Simulation summary

| compound | space group | system | observed | functional | remark | surface formation energy [J m-2] |
|---|---|---|---|---|---|---|
| SnPb2Si3Ge6 | P31m | (10-10) surface, 18.7 Å film | - | LDA | doubtful: it includes the strain energy of another functional's geometry | 0.8 |
| alpha-Bi | - | (11-20) face, 9.0 Å film | Bi (phase not stated): mean surface energy 0.55 J/m² (523 K, approximate value) | PBE+D3(BJ) | doubtful: it includes the strain energy of another functional's geometry | 0.6 |
| wurtzite ZnS | No. 186 | (10-10) face, 6.6 Å film | - | Stillinger-Weber (force field) | - | 1.0 |
| Ta2CSe | P-6m2 | (11-20) surface, 4.8 Å film | - | SevenNet-0 (machine-learned potential) | - | 1.2 |
| beta-Ge3N4 | - | (0001) face, 4.6 Å film | - | LDA | doubtful: it includes the strain energy of another functional's geometry | 2.5 |
| TiVSi4 | No. 22 | (110) face, 6.0 Å film | - | AM05 | doubtful: it includes the strain energy of another functional's geometry | 2.8 |
| MoAlB MAB phase | No. 63 | (001) face, 7.7 Å film | - | r2SCAN | - | 3.0 |
| layered perovskite KLaTiO4 | - | (100) face, 9.5 Å film | - | r2SCAN | doubtful: it includes the strain energy of another functional's geometry | 0.9 |
| rock-salt TiC | - | (001) face, 6.5 Å film | TiC (Fm-3m): mean surface energy 1.19 J/m² (face) | PBE | - | 1.7 |
| Pd2BiSb | P-6m2 | (11-20) surface, 8.4 Å film | - | MACE-MPA-0 (machine-learned potential) | - | 0.7 |
| ordered W0.6Mo0.4 | No. 139 | (110) face, 4.4 Å film | - | PBEsol | - | 3.3 |
| Fe3Pd | Cmmm | (010) surface, 8.4 Å film | - | WC | doubtful: it includes the strain energy of another functional's geometry | 2.2 |
| TaMo | No. 65 | (100) face, 11.2 Å film | - | PET-OMAD-S (machine-learned potential) | - | 3.4 |
| TiSi | Cmmm | (010) surface, 4.2 Å film | - | WC | doubtful: it includes the strain energy of another functional's geometry | 1.2 |
| face-centered cubic Pd | - | (111) face, 6.7 Å film | Pd (fcc, Fm-3m): mean surface energy 2.1 J/m² | MEAM (force field) | - | 1.4 |
| CdZn2S2Se | Imm2 | (100) surface, 6.0 Å film | - | revPBE | doubtful: it includes the strain energy of another functional's geometry | 0.4 |
| FeAs2 | No. 58 | (100) face, 10.5 Å film | - | rev-vdW-DF2 | doubtful | 2.3 |
| ZrO2 | No. 29 | (010) face, 10.2 Å film | ZrO2 (monoclinic, P21/c): mean surface energy 1.9 J/m² (surface enthalpy, derived from calorimetric data) | PBE | - | 1.6 |
| LuReNiAl | No. 216 | (110) face, 8.9 Å film | - | MACE-MPA-0 (machine-learned potential) | - | 1.2 |
| ordered Mg0.2Zn0.8Se0.2Te0.8 | No. 44 | (100) face, 6.5 Å film | - | PBEsol | doubtful: it includes the strain energy of another functional's geometry | 0.4 |
| ordered SrZr0.5Ti0.5O3 | No. 87 | (100) face, 8.4 Å film | - | SevenNet-0+D3(BJ) (machine-learned potential) | - | 1.3 |
| LaAuGe | No. 186 | (11-20) face, 9.0 Å film | - | PBEsol | - | 1.3 |
| chalcopyrite AgGaTe2 | - | (110) face, 6.7 Å film | - | PET-OMat-S (machine-learned potential) | - | 0.2 |
| PdPb2Sn2 | P2/c | (100) surface, 18.1 Å film | - | PBE | - | 0.3 |
| Ag2S | P43212 | (100) surface, 4.5 Å film | - | LDA | doubtful: it includes the strain energy of another functional's geometry | 0.5 |
| TiNbO4 | No. 119 | (100) face, 5.9 Å film | - | SevenNet-l3i5 (machine-learned potential) | - | 0.6 |
| Mo5As4 | No. 87 | (110) face, 6.8 Å film | - | PBEsol | - | 1.3 |
| CrMn3Te4 | No. 164 | (10-10) face, 10.7 Å film | - | PBE | not the ground state; doubtful: it includes the strain energy of another functional's geometry | 0.4 |
| Y2O3 | No. 56 | (010) face, 6.1 Å film | Y2O3 (cubic, Ia-3): mean surface energy 1.66 J/m² (surface enthalpy) | PBEsol | - | 1.0 |
| WGe2 | No. 139 | (100) face, 14.9 Å film | - | PBE | doubtful: it includes the strain energy of another functional's geometry | 1.9 |
| BaTaS3 | P63/mmc | (10-10) surface, 17.6 Å film | - | r2SCAN | doubtful: it includes the strain energy of another functional's geometry | 0.3 |
| orthorhombic tridymite (SiO2) | No. 20 | (110) face, 4.4 Å film | SiO2 (amorphous): mean surface energy 0.26 J/m² (296 K, total surface energy, anhydrous, heat of solution) | PBE+D3(BJ) | doubtful: it includes the strain energy of another functional's geometry | 0.6 |